Calculated properties

HfZrW2O10 (P1)
functional: CHGNet 0.3.0+D3(BJ) (machine-learned potential)
transverse speed of sound in a polycrystal: 2.578 km/s
elastic Debye temperature: 367.2 K